Ca5Se6Sn (C2/m), at a temperature of 600 K by r2SCAN+rVV10 => phonon thermal conductivity along the a axis 2.3 W/(m·K), κ_ph ∥ b 2.2 W/(m·K), κ_ph ∥ c 2.3 W/(m·K)
B7Fe3O14 (Cc), at a temperature of 300 K by r2SCAN+U => lattice thermal conductivity (k_L) 12 W/(m·K), lattice thermal conductivity κ_pure of isotopically pure material 12 W/(m·K), lattice thermal conductivity κ_L for 100 nm grains 5.7 W/(m·K), thermal diffusivity due to phonons 4.8 mm²/s, volumetric specific heat at constant volume 2.41 MJ/(m³ K), anharmonic phonon linewidth as a percentage of phonon frequency (weighted by heat capacity) 0.78
Ca3AlAs3 (Pnma), at 600 K by r2SCAN => lattice thermal conductivity (k_L) 1.3 W/(m·K), lattice thermal conductivity κ_pure of isotopically pure material 1.3 W/(m·K), lattice thermal conductivity κ_L for 100 nm grains 1.1 W/(m·K), thermal diffusivity due to phonons 0.76 mm²/s, volumetric specific heat at constant volume 1.66 MJ/(m³ K), anharmonic phonon linewidth as a percentage of phonon frequency (weighted by heat capacity) 3.1
Al2Ca2Se5 (P-3m1), at a temperature of 600 K by r2SCAN+rVV10 => lattice thermal conductivity (k_L) 3.7 W/(m·K), lattice thermal conductivity κ_pure of isotopically pure material 3.8 W/(m·K), lattice thermal conductivity κ_L for 100 nm grains 2.8 W/(m·K), thermal diffusivity due to phonons 2.3 mm²/s, volumetric specific heat at constant volume 1.58 MJ/(m³ K), anharmonic phonon linewidth as a percentage of phonon frequency (weighted by heat capacity) 2.5
La4N2Se3 (C2/c), at 300 K by r2SCAN+rVV10 => phonon thermal conductivity along the a axis 2.5 W/(m·K), κ_ph ∥ b 2.6 W/(m·K), κ_ph ∥ c 2.5 W/(m·K)
AlGaMgSe4 (I-4), at a temperature of 300 K by r2SCAN+rVV10 => phonon thermal conductivity along the a axis 6.7 W/(m·K), κ_ph ∥ b 6.7 W/(m·K), κ_ph ∥ c 9.3 W/(m·K)
La6MnGe2S14 (P3), at 600 K by r2SCAN => phonon thermal conductivity along the a axis 0.98 W/(m·K), κ_ph ∥ b 0.98 W/(m·K), κ_ph ∥ c 1.2 W/(m·K)
BiFeO6Pt (P-31c), at a temperature of 600 K by r2SCAN+U => lattice thermal conductivity (k_L) 5.7 W/(m·K), lattice thermal conductivity κ_pure of isotopically pure material 5.7 W/(m·K), lattice thermal conductivity κ_L for 100 nm grains 4.2 W/(m·K), thermal diffusivity due to phonons 1.7 mm²/s, volumetric specific heat at constant volume 3.29 MJ/(m³ K), anharmonic phonon linewidth as a percentage of phonon frequency (weighted by heat capacity) 2.6